Computed values

A neutral Al vacancy in In2Al2NP3 [Pmm2] (32-atom cell) was studied in DFT (r2SCAN) (remark: doubtful: the moment doesn't fit the electron count, so bands are partly filled on this k-mesh), where its net spin magnetic moment per cell equals 2.555 μB and its largest on-site spin moment equals 0.418 μB.
Within PBEsol+D3, the point defect V(P)^× (site 3 of 8) in ordered In0.75Ga0.25P [R3m, #160] (calculated in a cell of 48 atoms) (remark: doubtful: the moment doesn't fit the electron count, so bands are partly filled on this k-mesh) is found to have a net spin magnetic moment per cell of 0.661 μB and a largest on-site spin moment of 0.046 μB.